Computed values

Compound  Space group  Functional  Density of states within about 0.4 eV of the Fermi energy [states/eV per atom]
HfZr2Pd4Ge2Si2  #71  HSEsol  0.231